Relaxed structures from a DFT study of Ti on Si's site near the interface of pseudomorphic Si0.75Ge0.25 on Si(001)

They can include metastable forms and reference structures, such as a clean host or a free molecule. Learned potentials proposed many of the starting structures, and made any amorphous part.

A periodic cell (Ge30Si209Ti, charge +2), relaxed in HSE06:
240
Lattice="12.174 0 0 0 12.174 0 0 0 32.9198" pbc="T T T"
Si 7.912 0.599 0.686
Si 11.56 1.854 0.691
Si 3.034 3.031 0.71
Si 6.676 4.287 0.688
Ge 10.34 5.473 0.713
Si 1.826 6.683 0.707
Si 5.465 7.926 0.706
Ge 9.116 9.133 0.712
Ge 0.626 10.306 0.69
Si 4.267 11.565 0.715
Ge 0.013 0.026 2.086
Si 3.659 1.216 2.079
Ge 7.31 2.445 2.081
Si 10.969 3.633 2.105
Si 2.405 4.85 2.058
Si 6.106 6.111 2.052
Si 9.751 7.31 2.119
Si 1.231 8.478 2.107
Si 4.856 9.739 2.086
Si 8.469 10.98 2.086
Ge 4.249 5.498 3.435
Si 7.912 6.712 3.434
Si 1.866 0.611 3.465
Si 5.47 1.797 3.459
Si 9.165 3.03 3.476
Si 0.603 4.277 3.458
Si 11.583 7.894 3.474
Si 3.041 9.137 3.463
Si 6.669 10.355 3.459
Ge 10.305 11.57 3.494
Si 6.092 0.006 4.837
Si 3.613 7.322 4.838
Si 7.298 8.52 4.785
Si 10.978 9.711 4.824
Si 2.472 10.977 4.821
Si 9.723 1.247 4.893
Ge 1.213 2.437 4.867
Ge 4.872 3.628 4.875
Ge 8.536 4.881 4.851
Si 0.008 6.079 4.854
Si 7.891 0.646 6.221
Si 10.388 5.466 6.248
Si 1.826 6.684 6.221
Ge 5.484 7.885 6.201
Ge 9.14 9.081 6.197
Ge 0.625 10.372 6.218
Si 4.267 11.62 6.197
Si 11.538 1.828 6.269
Si 3.034 3.051 6.284
Si 6.712 4.255 6.261
Si 0.008 0.033 7.641
Si 3.664 1.228 7.617
Si 7.311 2.445 7.619
Si 10.964 3.654 7.636
Si 2.435 4.882 7.619
Si 6.086 6.055 7.622
Si 9.727 7.25 7.614
Si 1.215 8.502 7.575
Ge 4.893 9.791 7.595
Ge 8.549 10.981 7.609
Si 1.842 0.633 8.986
Si 5.484 1.859 8.976
Si 9.134 3.036 8.994
Si 0.621 4.271 8.995
Si 4.268 5.448 8.984
Si 7.912 6.65 8.97
Ge 11.562 7.92 8.995
Ge 3.014 9.15 8.992
Si 6.724 10.36 8.999
Si 10.386 11.581 9.021
Ge 6.129 0.033 10.374
Si 9.74 1.218 10.363
Si 1.268 2.461 10.351
Si 4.877 3.651 10.374
Si 8.493 4.848 10.351
Si 0.039 6.083 10.376
Ge 3.669 7.276 10.401
Ge 7.326 8.504 10.374
Si 10.964 9.767 10.405
Si 2.388 10.991 10.37
Ge 11.604 1.804 11.734
Si 3.058 3.058 11.75
Si 6.696 4.259 11.746
Ge 10.335 5.517 11.727
Si 7.964 0.639 11.786
Si 1.817 6.679 11.786
Si 5.509 7.876 11.79
Si 9.152 9.17 11.775
Si 0.617 10.346 11.761
Ge 4.233 11.584 11.758
Si 3.626 1.25 13.14
Si 7.332 2.463 13.125
Si 2.479 4.878 13.135
Si 6.1 6.063 13.148
Si 9.691 7.338 13.137
Si 1.268 8.536 13.12
Si 8.531 10.972 13.148
Ge 10.957 3.667 13.17
Ge 4.893 9.715 13.179
Si 0.038 12.144 13.151
Si 1.845 0.584 14.51
Ge 5.487 1.836 14.522
Si 9.103 3.083 14.539
Si 0.69 4.211 14.488
Si 4.282 5.476 14.527
Si 7.907 6.701 14.519
Ge 11.568 7.957 14.495
Si 10.357 11.613 14.485
Si 3.038 9.111 14.557
Si 6.742 10.365 14.553
Ge 9.718 1.237 15.924
Ge 1.248 2.408 15.936
Si 4.889 3.685 15.921
Si 8.518 4.903 15.903
Ge 0.069 6.023 15.903
Si 3.67 7.292 15.899
Si 7.326 8.519 15.888
Si 10.947 9.836 15.906
Si 2.433 10.949 15.889
Si 6.089 12.158 15.919
Si 7.876 0.597 17.305
Si 11.558 1.845 17.317
Si 3.095 3.058 17.301
Si 6.713 4.272 17.283
Si 10.332 5.464 17.305
Si 5.503 7.903 17.255
Si 9.129 9.139 17.286
Si 0.683 10.375 17.346
Si 4.246 11.575 17.258
Si 1.945 6.775 17.405
Ti 11.976 8.056 17.574
Si 3.662 1.216 18.646
Si 6.097 6.092 18.639
Si 4.856 9.733 18.586
Si 12.154 0.013 18.658
Si 7.3 2.439 18.651
Si 10.956 3.659 18.681
Si 2.449 4.864 18.664
Si 9.708 7.299 18.696
Si 8.506 10.954 18.659
Si 1.817 0.632 19.996
Si 5.477 1.825 20.012
Si 9.12 3.038 20.019
Si 0.616 4.27 20.022
Si 4.282 5.46 20.012
Si 11.665 7.951 20.046
Si 6.671 10.338 20.017
Si 10.334 11.562 20.021
Si 7.881 6.683 20.059
Si 3.175 9.167 20.107
Si 9.726 1.213 21.379
Si 1.206 2.439 21.379
Si 4.869 3.64 21.383
Si 8.524 4.853 21.392
Si 12.161 6.083 21.381
Si 3.618 7.258 21.373
Si 7.288 8.531 21.385
Si 10.93 9.738 21.38
Si 2.371 10.969 21.359
Si 6.074 12.171 21.367
Si 7.901 0.6 22.736
Si 11.553 1.823 22.735
Si 3.033 3.043 22.734
Si 6.686 4.253 22.743
Si 10.341 5.475 22.748
Si 5.463 7.918 22.738
Si 4.253 11.549 22.721
Si 1.8 6.688 22.755
Si 9.116 9.129 22.751
Si 0.578 10.34 22.75
Si 12.157 0.003 24.101
Si 3.628 1.209 24.085
Si 7.294 2.424 24.098
Si 10.946 3.645 24.102
Si 2.423 4.86 24.103
Si 6.067 6.077 24.095
Si 9.726 7.299 24.101
Si 1.203 8.52 24.106
Si 4.847 9.736 24.096
Si 8.506 10.956 24.103
Si 5.463 1.812 25.446
Si 1.812 0.605 25.457
Si 9.119 3.035 25.458
Si 0.595 4.257 25.461
Si 4.246 5.474 25.459
Si 7.898 6.694 25.455
Si 11.55 7.91 25.463
Si 3.028 9.129 25.462
Si 6.681 10.344 25.458
Si 10.334 11.563 25.462
Si 9.728 1.215 26.823
Si 1.208 2.433 26.818
Si 4.856 3.641 26.808
Si 8.505 4.861 26.813
Si 12.162 6.084 26.82
Si 3.641 7.301 26.815
Si 7.292 8.517 26.815
Si 10.945 9.738 26.82
Si 2.424 10.958 26.818
Si 6.07 12.169 26.816
Si 7.898 0.604 28.174
Si 11.558 1.826 28.179
Si 3.036 3.041 28.175
Si 6.68 4.25 28.171
Si 10.332 5.472 28.172
Si 1.817 6.696 28.175
Si 5.468 7.907 28.171
Si 9.119 9.13 28.176
Si 0.601 10.347 28.175
Si 4.248 11.564 28.179
Si 12.172 0 29.534
Si 3.645 1.219 29.539
Si 7.29 2.428 29.536
Si 10.947 3.652 29.54
Si 2.43 4.871 29.532
Si 6.069 6.078 29.529
Si 9.724 7.298 29.528
Si 1.213 8.523 29.534
Si 4.865 9.733 29.527
Si 8.511 10.957 29.536
Si 1.822 0.608 30.897
Si 5.467 1.825 30.905
Si 9.117 3.037 30.893
Si 0.609 4.263 30.892
Si 4.249 5.478 30.901
Si 7.894 6.692 30.883
Si 11.556 7.905 30.878
Si 3.047 9.123 30.892
Si 6.684 10.347 30.891
Si 10.344 11.572 30.887
Si 8.49 4.865 32.237
Si 0.015 6.097 32.245
Si 7.269 8.512 32.241
Si 10.948 9.734 32.219
Si 2.471 10.96 32.241
Si 9.738 1.217 32.259
Si 1.215 2.438 32.255
Si 4.852 3.653 32.265
Si 3.646 7.303 32.267
Si 6.082 12.17 32.26

A periodic cell (Ge30Si209Ti, charge +2), relaxed in HSE06:
240
Lattice="12.174 0 0 0 12.174 0 0 0 32.9198" pbc="T T T"
Si 7.915 0.6 0.686
Si 11.564 1.856 0.692
Si 3.039 3.031 0.711
Si 6.68 4.289 0.689
Ge 10.344 5.475 0.715
Si 1.83 6.684 0.709
Si 5.469 7.927 0.706
Ge 9.12 9.136 0.714
Ge 0.63 10.308 0.692
Si 4.27 11.565 0.716
Ge 0.013 0.027 2.087
Si 3.66 1.217 2.079
Ge 7.311 2.446 2.082
Si 10.97 3.634 2.105
Si 2.406 4.85 2.059
Si 6.108 6.112 2.053
Si 9.753 7.312 2.12
Si 1.232 8.479 2.109
Si 4.856 9.74 2.087
Si 8.47 10.982 2.087
Ge 4.248 5.501 3.435
Si 7.912 6.716 3.435
Si 1.864 0.616 3.466
Si 5.469 1.8 3.46
Si 9.164 3.033 3.476
Si 0.603 4.28 3.458
Si 11.582 7.898 3.476
Si 3.039 9.141 3.465
Si 6.668 10.358 3.46
Ge 10.304 11.574 3.497
Si 6.087 0.009 4.838
Si 3.609 7.324 4.838
Si 7.295 8.524 4.787
Si 10.974 9.715 4.827
Si 2.467 10.981 4.822
Si 9.719 1.251 4.895
Ge 1.208 2.441 4.868
Ge 4.868 3.631 4.875
Ge 8.533 4.884 4.851
Si 0.005 6.082 4.855
Si 7.884 0.651 6.222
Si 10.383 5.472 6.25
Si 1.821 6.69 6.222
Ge 5.479 7.891 6.2
Ge 9.135 9.088 6.201
Ge 0.62 10.379 6.221
Si 4.26 11.627 6.197
Si 11.531 1.835 6.271
Si 3.028 3.058 6.283
Si 6.707 4.26 6.26
Si 12.172 0.041 7.643
Si 3.654 1.236 7.617
Si 7.301 2.45 7.619
Si 10.955 3.661 7.638
Si 2.426 4.887 7.62
Si 6.078 6.059 7.621
Si 9.72 7.255 7.616
Si 1.207 8.507 7.577
Ge 4.882 9.796 7.592
Ge 8.541 10.989 7.612
Si 1.833 0.644 8.987
Si 5.473 1.868 8.976
Si 9.121 3.043 8.995
Si 0.611 4.279 8.996
Si 4.259 5.454 8.982
Si 7.901 6.656 8.969
Ge 11.552 7.928 8.997
Ge 3.005 9.157 8.993
Si 6.709 10.367 8.995
Si 10.378 11.592 9.026
Ge 6.117 0.041 10.369
Si 9.729 1.232 10.37
Si 1.254 2.471 10.356
Si 4.863 3.66 10.379
Si 8.477 4.855 10.352
Si 0.024 6.088 10.378
Ge 3.658 7.28 10.4
Ge 7.311 8.512 10.369
Si 10.949 9.775 10.407
Si 2.374 11 10.367
Ge 11.596 1.817 11.745
Ge 10.315 5.525 11.726
Si 7.948 0.643 11.783
Si 3.044 3.071 11.757
Si 6.679 4.269 11.753
Si 1.806 6.688 11.782
Si 5.495 7.884 11.789
Si 9.131 9.176 11.769
Si 0.604 10.359 11.759
Ge 4.219 11.594 11.753
Si 3.611 1.258 13.142
Si 7.318 2.468 13.121
Si 2.446 4.89 13.149
Si 9.682 7.351 13.129
Si 1.239 8.54 13.111
Si 8.521 10.983 13.144
Ge 10.949 3.687 13.181
Si 6.092 6.08 13.16
Ge 4.882 9.728 13.173
Si 0.007 12.148 13.157
Si 1.827 0.583 14.504
Ge 5.476 1.839 14.523
Si 9.086 3.088 14.534
Si 0.659 4.278 14.527
Si 4.258 5.481 14.53
Si 7.903 6.712 14.526
Ge 11.543 7.98 14.484
Si 3.012 9.133 14.535
Si 6.73 10.368 14.547
Si 10.348 11.563 14.499
Ge 9.693 1.216 15.89
Ge 1.241 2.43 15.912
Si 4.873 3.692 15.925
Si 8.499 4.896 15.904
Ge 12.138 6.122 15.94
Si 3.679 7.349 15.907
Si 7.316 8.534 15.896
Si 10.933 9.792 15.919
Si 2.429 10.962 15.899
Si 6.083 12.159 15.919
Si 1.911 6.558 17.202
Si 0.632 10.269 17.241
Si 7.874 0.596 17.307
Si 11.533 1.867 17.264
Si 3.076 3.064 17.295
Si 6.696 4.277 17.282
Si 10.3 5.46 17.309
Si 5.504 7.929 17.277
Si 9.132 9.125 17.273
Si 4.251 11.559 17.263
Si 12.157 0.042 18.606
Si 3.668 1.215 18.641
Si 7.292 2.439 18.642
Si 6.089 6.096 18.642
Si 4.873 9.749 18.637
Si 8.513 10.937 18.64
Si 10.938 3.65 18.672
Si 2.445 4.872 18.717
Si 9.727 7.308 18.651
Ti 0.734 9.957 19.716
Si 11.62 7.838 19.934
Si 3.044 9.039 19.928
Si 1.835 0.611 20.004
Si 5.48 1.826 20.015
Si 9.115 3.025 20.015
Si 0.593 4.247 20.024
Si 4.292 5.483 20.033
Si 7.913 6.682 20.012
Si 6.697 10.335 20.011
Si 10.336 11.553 20.008
Si 9.744 1.209 21.383
Si 1.209 2.423 21.387
Si 4.877 3.643 21.383
Si 8.518 4.856 21.375
Si 12.171 6.076 21.388
Si 3.658 7.302 21.385
Si 7.291 8.503 21.363
Si 10.909 9.696 21.401
Si 2.495 10.952 21.395
Si 6.104 12.168 21.357
Si 7.917 0.592 22.737
Si 11.56 1.823 22.742
Si 3.047 3.035 22.732
Si 6.7 4.248 22.742
Si 10.342 5.459 22.735
Si 1.831 6.68 22.732
Si 5.485 7.896 22.744
Si 0.613 10.333 22.738
Si 9.085 9.089 22.767
Si 4.319 11.561 22.762
Si 12.172 0 24.092
Si 3.648 1.213 24.097
Si 7.311 2.421 24.096
Si 10.955 3.646 24.106
Si 2.434 4.857 24.097
Si 6.09 6.071 24.102
Si 9.747 7.274 24.108
Si 1.223 8.5 24.095
Si 4.877 9.712 24.106
Si 8.526 10.951 24.103
Si 1.829 0.595 25.455
Si 5.485 1.812 25.453
Si 9.131 3.03 25.461
Si 0.61 4.253 25.458
Si 4.261 5.465 25.454
Si 7.912 6.681 25.464
Si 11.568 7.906 25.46
Si 3.042 9.124 25.459
Si 6.7 10.335 25.464
Si 10.354 11.55 25.46
Si 9.744 1.208 26.82
Si 1.218 2.427 26.815
Si 4.87 3.639 26.811
Si 8.522 4.854 26.821
Si 0.002 6.078 26.819
Si 3.651 7.293 26.811
Si 7.309 8.509 26.82
Si 10.96 9.729 26.822
Si 2.437 10.949 26.818
Si 6.088 12.165 26.818
Si 7.913 0.6 28.175
Si 11.57 1.821 28.179
Si 3.047 3.035 28.173
Si 6.692 4.248 28.176
Si 10.347 5.468 28.176
Si 1.829 6.692 28.175
Si 5.477 7.902 28.169
Si 9.132 9.125 28.18
Si 0.613 10.342 28.177
Si 4.261 11.559 28.178
Si 3.654 1.215 29.538
Si 7.301 2.425 29.537
Si 10.959 3.647 29.542
Si 2.438 4.865 29.53
Si 6.078 6.076 29.531
Si 9.735 7.294 29.531
Si 1.223 8.518 29.535
Si 4.873 9.728 29.527
Si 8.522 10.953 29.538
Si 0.007 12.17 29.535
Si 1.83 0.606 30.898
Si 5.476 1.823 30.905
Si 9.126 3.036 30.894
Si 0.618 4.261 30.894
Si 4.256 5.475 30.9
Si 7.901 6.692 30.885
Si 11.564 7.904 30.881
Si 3.055 9.121 30.893
Si 6.691 10.345 30.891
Si 10.353 11.571 30.889
Si 8.495 4.864 32.238
Si 0.021 6.095 32.246
Si 7.274 8.512 32.243
Si 10.954 9.733 32.222
Si 2.476 10.958 32.242
Si 9.744 1.216 32.261
Si 1.222 2.435 32.256
Si 4.858 3.651 32.265
Si 3.65 7.301 32.268
Si 6.087 12.168 32.26

A periodic cell (Ge30Si209Ti, charge +1, net moment 1 μB), relaxed in HSE06:
240
Lattice="12.174 0 0 0 12.174 0 0 0 32.9198" pbc="T T T"
Si 7.915 0.6 0.685
Si 11.565 1.856 0.69
Si 3.039 3.032 0.709
Si 6.68 4.289 0.687
Ge 10.344 5.475 0.713
Si 1.831 6.685 0.707
Si 5.47 7.928 0.704
Ge 9.121 9.136 0.712
Ge 0.631 10.308 0.689
Si 4.271 11.566 0.714
Ge 0.014 0.027 2.086
Si 3.661 1.216 2.079
Ge 7.311 2.445 2.081
Si 10.97 3.633 2.105
Si 2.406 4.85 2.058
Si 6.107 6.111 2.052
Si 9.753 7.311 2.119
Si 1.232 8.479 2.107
Si 4.857 9.74 2.086
Si 8.47 10.981 2.086
Ge 4.25 5.498 3.436
Si 7.912 6.712 3.434
Si 1.866 0.612 3.466
Si 5.47 1.798 3.46
Si 9.165 3.03 3.476
Si 0.603 4.277 3.458
Si 11.583 7.895 3.475
Si 3.041 9.137 3.464
Si 6.669 10.356 3.46
Ge 10.306 11.571 3.496
Si 6.09 0.006 4.839
Si 3.611 7.321 4.839
Si 7.295 8.518 4.786
Si 10.975 9.71 4.826
Si 2.47 10.977 4.822
Si 9.721 1.247 4.895
Ge 1.21 2.437 4.869
Ge 4.87 3.627 4.876
Ge 8.533 4.881 4.853
Si 0.006 6.079 4.856
Si 7.887 0.645 6.223
Si 1.823 6.684 6.223
Ge 5.481 7.885 6.203
Ge 9.136 9.08 6.2
Ge 0.622 10.372 6.221
Si 4.263 11.62 6.199
Si 11.534 1.828 6.273
Si 3.03 3.051 6.286
Si 6.708 4.254 6.264
Si 10.385 5.466 6.251
Si 0.002 0.032 7.644
Si 3.657 1.227 7.619
Si 7.304 2.443 7.622
Si 10.958 3.654 7.64
Si 2.43 4.881 7.623
Si 6.079 6.053 7.626
Si 9.722 7.248 7.618
Si 1.21 8.501 7.579
Ge 4.885 9.789 7.598
Ge 8.542 10.978 7.611
Si 1.835 0.633 8.991
Si 5.476 1.858 8.978
Si 9.126 3.034 8.998
Si 0.615 4.27 9
Si 4.261 5.446 8.99
Si 7.904 6.648 8.974
Ge 11.555 7.919 8.999
Ge 3.006 9.148 8.998
Si 6.714 10.359 9.002
Si 10.378 11.578 9.023
Ge 6.116 0.031 10.376
Si 9.73 1.214 10.366
Si 1.26 2.46 10.357
Si 4.868 3.647 10.381
Si 8.48 4.846 10.357
Si 0.03 6.08 10.382
Ge 3.659 7.273 10.408
Ge 7.314 8.502 10.377
Si 10.955 9.765 10.41
Si 2.379 10.989 10.375
Ge 11.594 1.797 11.737
Ge 10.323 5.514 11.73
Si 7.95 0.639 11.786
Si 3.05 3.054 11.76
Si 6.683 4.259 11.757
Si 1.807 6.677 11.793
Si 5.498 7.876 11.798
Si 9.139 9.168 11.776
Si 0.608 10.343 11.769
Ge 4.223 11.581 11.767
Si 7.318 2.459 13.131
Si 2.47 4.876 13.144
Si 9.675 7.336 13.139
Si 1.258 8.534 13.13
Si 8.513 10.972 13.146
Si 3.613 1.243 13.154
Ge 10.943 3.659 13.169
Si 6.081 6.062 13.16
Ge 4.878 9.712 13.189
Si 0.031 12.141 13.159
Si 1.837 0.569 14.531
Ge 5.477 1.832 14.533
Si 9.09 3.077 14.543
Si 0.677 4.195 14.484
Si 4.261 5.486 14.549
Si 7.892 6.701 14.524
Ge 11.547 7.951 14.49
Si 10.336 11.616 14.478
Si 3.026 9.108 14.572
Si 6.729 10.365 14.558
Ge 9.712 1.235 15.932
Ge 1.244 2.405 15.945
Si 4.876 3.685 15.928
Si 8.501 4.897 15.904
Ge 0.064 6.004 15.894
Si 3.638 7.296 15.933
Si 7.304 8.516 15.895
Si 10.927 9.848 15.895
Si 2.415 10.934 15.919
Si 6.076 12.152 15.932
Si 7.87 0.591 17.312
Si 11.56 1.826 17.327
Si 3.085 3.072 17.316
Si 6.7 4.273 17.29
Si 10.313 5.451 17.299
Si 5.481 7.923 17.273
Si 9.108 9.139 17.281
Si 4.241 11.558 17.279
Si 1.882 6.829 17.437
Si 0.661 10.306 17.361
Ti 11.853 8.013 17.492
Si 6.077 6.096 18.641
Si 4.854 9.735 18.64
Si 3.659 1.218 18.651
Si 7.297 2.439 18.654
Si 10.958 3.652 18.681
Si 2.438 4.896 18.662
Si 9.684 7.289 18.7
Si 8.519 10.955 18.671
Si 0.001 12.159 18.656
Si 1.829 0.61 20.008
Si 5.478 1.824 20.018
Si 9.123 3.036 20.019
Si 0.619 4.272 20.023
Si 4.267 5.48 20.026
Si 11.691 7.956 19.979
Si 3.067 9.123 20.022
Si 6.681 10.342 20.009
Si 10.354 11.559 20.02
Si 7.862 6.683 20.062
Si 9.738 1.211 21.377
Si 1.218 2.434 21.371
Si 4.872 3.65 21.377
Si 8.53 4.856 21.39
Si 0.001 6.106 21.36
Si 3.649 7.305 21.374
Si 7.296 8.539 21.391
Si 10.96 9.723 21.36
Si 2.427 10.945 21.355
Si 6.085 12.17 21.372
Si 7.912 0.602 22.733
Si 11.566 1.826 22.732
Si 3.042 3.044 22.732
Si 6.693 4.258 22.742
Si 10.359 5.487 22.733
Si 1.825 6.699 22.734
Si 5.474 7.909 22.744
Si 9.139 9.129 22.735
Si 0.607 10.345 22.727
Si 4.254 11.561 22.725
Si 3.651 1.216 24.089
Si 7.307 2.429 24.094
Si 10.96 3.654 24.09
Si 2.432 4.87 24.091
Si 6.09 6.084 24.101
Si 9.74 7.304 24.096
Si 1.217 8.524 24.092
Si 4.866 9.742 24.091
Si 8.525 10.955 24.095
Si -0.001 12.172 24.089
Si 1.825 0.61 25.449
Si 5.477 1.823 25.45
Si 9.133 3.042 25.451
Si 0.609 4.262 25.453
Si 4.258 5.477 25.452
Si 7.917 6.692 25.457
Si 11.566 7.915 25.454
Si 3.043 9.133 25.452
Si 6.695 10.346 25.45
Si 10.35 11.567 25.454
Si 9.741 1.219 26.815
Si 1.218 2.436 26.811
Si 4.869 3.65 26.809
Si 8.521 4.864 26.815
Si -0.001 6.088 26.814
Si 3.651 7.305 26.808
Si 7.306 8.521 26.811
Si 10.958 9.74 26.814
Si 2.435 10.96 26.81
Si 6.085 12.172 26.81
Si 7.91 0.609 28.169
Si 11.568 1.83 28.174
Si 3.046 3.044 28.17
Si 6.692 4.256 28.171
Si 10.347 5.474 28.172
Si 1.828 6.699 28.169
Si 5.479 7.91 28.165
Si 9.131 9.133 28.172
Si 0.612 10.35 28.17
Si 4.259 11.567 28.172
Si 0.006 0.002 29.529
Si 3.653 1.221 29.534
Si 7.299 2.431 29.533
Si 10.958 3.653 29.54
Si 2.438 4.873 29.528
Si 6.079 6.083 29.527
Si 9.734 7.301 29.526
Si 1.222 8.525 29.529
Si 4.873 9.735 29.522
Si 8.521 10.96 29.532
Si 1.829 0.61 30.893
Si 5.475 1.827 30.901
Si 9.124 3.039 30.891
Si 0.618 4.265 30.891
Si 4.256 5.48 30.897
Si 7.902 6.697 30.882
Si 11.564 7.908 30.876
Si 3.055 9.126 30.888
Si 6.691 10.35 30.887
Si 10.352 11.574 30.885
Si 8.495 4.867 32.235
Si 0.021 6.098 32.244
Si 7.274 8.516 32.24
Si 10.954 9.736 32.218
Si 2.476 10.961 32.239
Si 9.743 1.219 32.258
Si 1.221 2.438 32.253
Si 4.857 3.654 32.262
Si 3.65 7.305 32.265
Si 6.087 12.171 32.257
